Computed values

A neutral C vacancy (next to 4 Hf and 2 Ta) in Hf4TaC5 (I4/m) (30-atom cell) was studied in r²SCAN, where its mean outward displacement of first-shell atoms from the defect site equals 0.101 Å and its maximum atomic displacement in the host lattice equals 0.178 Å.
Within GGA-PBEsol, the V_{Mg}⁰ defect in rhombohedral MgSi₂ (R3̄m) (48 atoms per supercell) is found to have a mean outward displacement of first-shell atoms from the defect site of -0.072 Å and a maximum atomic displacement in the host lattice of 0.198 Å.
Within GGA-PBE, the V_{Al}⁰ defect (site 1 of 3) in orthorhombic Al₅Ni (Cmmm) (36 atoms per supercell) is found to have a mean outward displacement of first-shell atoms from the defect site of -0.055 Å and a maximum atomic displacement in the host lattice of 0.489 Å.
The V_{Ti}⁰ defect in hexagonal B₄TaTi (P6/mmm) (24 atoms per supercell) was studied in GGA-PBEsol, where its mean outward displacement of first-shell atoms from the defect site equals -0.028 Å and its maximum atomic displacement in the host lattice equals 0.029 Å.
Within GGA-PBE, the V_{Si}⁰ defect (site 1 of 2) in tetragonal GeN₈Si₅ (I4̄) (28 atoms per supercell) is found to have a mean outward displacement of first-shell atoms from the defect site of 0.126 Å and a maximum atomic displacement in the host lattice of 0.204 Å.
Within GGA-PBEsol, the V_{O}⁰ defect (next to 2 As and 1 Ni) in tetragonal As₂NiO₄ (P4₂/mbc) (28 atoms per supercell) is found to have a mean outward displacement of first-shell atoms from the defect site of -0.344 Å and a maximum atomic displacement in the host lattice of 0.630 Å.
The V_{Hg}⁰ defect (site 5 of 6) in trigonal Hg₆S₃Se₂Te (P3m1) (36 atoms per supercell) was studied in GGA-PBE, where its mean outward displacement of first-shell atoms from the defect site equals -0.021 Å and its maximum atomic displacement in the host lattice equals 0.213 Å.
The V_{Cl}⁰ defect (site 2 of 4) in monoclinic potassium tetrachloroaurate (KAuCl₄) (P2₁/c) (24 atoms per supercell) was studied in GGA-PBE, where its mean outward displacement of first-shell atoms from the defect site equals 0.004 Å and its maximum atomic displacement in the host lattice equals 0.315 Å.
Within r²SCAN+rVV10, the V_{Pb}⁰ defect in tetragonal CdFPPb (P4/nmm) (32 atoms per supercell) is found to have a mean outward displacement of first-shell atoms from the defect site of 0.178 Å and a maximum atomic displacement in the host lattice of 0.190 Å.
Within PBE+D3(BJ), a neutral Ga vacancy (site 2 of 4) in Ga4TeSe2S (P3m1) (32-atom cell) is found to have a mean outward displacement of first-shell atoms from the defect site of -0.216 Å and a maximum atomic displacement in the host lattice of 1.574 Å.
The V_{N}⁰ defect (next to 2 Ge and 1 Si) in hexagonal Ge₃N₈Si₃ (P6̄) (28 atoms per supercell) was studied in GGA-PBEsol, where its mean outward displacement of first-shell atoms from the defect site equals -0.068 Å and its maximum atomic displacement in the host lattice equals 0.145 Å.
Within GGA-PBEsol, the V_{Al}⁰ defect in tetragonal AlGaIn₂N₄ (I4̄) (32 atoms per supercell) is found to have a mean outward displacement of first-shell atoms from the defect site of 0.255 Å and a maximum atomic displacement in the host lattice of 0.255 Å.
The V_{C}⁰ defect (site 3 of 6) in rhombohedral C₃Si₂ (R3m) (40 atoms per supercell) was studied in GGA-PBEsol, where its mean outward displacement of first-shell atoms from the defect site equals 0.143 Å and its maximum atomic displacement in the host lattice equals 0.537 Å.
Within r²SCAN, the Se_{Te}⁰ defect (6-fold site) in triclinic Sb₄Se₃Te₃ (P1̄) (30 atoms per supercell) is found to have a mean outward displacement of first-shell atoms from the defect site of -0.085 Å and a maximum atomic displacement in the host lattice of 0.156 Å.
Within GGA-PBEsol, the V_{As}⁰ defect in wurtzite aluminum arsenide (36 atoms per supercell) is found to have a mean outward displacement of first-shell atoms from the defect site of -0.282 Å and a maximum atomic displacement in the host lattice of 0.451 Å.
Within GGA-PBE, a neutral Mo vacancy (site 1 of 2) in MoN (P63/mmc) (32-atom cell) is found to have a mean outward displacement of first-shell atoms from the defect site of 0.032 Å and a maximum atomic displacement in the host lattice of 0.181 Å.